1. Nb4Te7Se (Cm): r2SCAN+rVV10 mean distance from the Nb site to its 6 nearest neighbours 2.780 Å
2. NbMo2O8 (No. 12): GGA-PBEsol mean distance from the Nb site to its 6 nearest neighbours 1.976 Å
3. HfNbSe3Te (No. 6): r2SCAN+rVV10 mean distance from the Nb site to its 6 nearest neighbours 2.670 Å
4. Nb3VMoC5 (No. 8): r²SCAN mean distance from the Nb site to its 6 nearest neighbours 2.210 Å
5. NbMo2CrN4 (P3m1), on the lattice of HfMo2CrN4: r²SCAN (remark: doubtful: two programs disagree under PBEsol) mean distance from the Nb site to its 6 nearest neighbours 2.225 Å
6. silver niobate (AgNbO3) (No. 12): r²SCAN mean distance from the Nb site to its 6 nearest neighbours 2.031 Å
7. ZrW2NbC4 (No. 12): r²SCAN mean distance from the Nb site to its 6 nearest neighbours 2.244 Å